Crystal  Symmetry  Case  Method  Remark  Isotropic hf interaction constant a of ⁶⁹Ga [MHz]  b(⁶⁹Ga) (axial hf term, A∥ = a + 2b) [MHz]
wurtzite GaN  P63mc  Mn on Ga's site next to Sc on Ga's site, charge +2, spin 1, about Cs symmetry, nucleus: Ga with 4 N at 1.92 to 2.08 Å, 3.19 Å from the atom with the most spin  HSE06  the isotropic part lacks core polarization  23.5  1.75
beta-Ga2O3  C2/m, no. 12  Li-on-Ga substitution, charge 0, spin 1, on the Ga site with 4 O at a mean 1.84 Å, about C1 symmetry, nucleus: Ga with 4 O at 1.82 to 1.89 Å, 3.54 Å from the atom with the most spin  HSE06  the isotropic part lacks core polarization  -40.2  0.67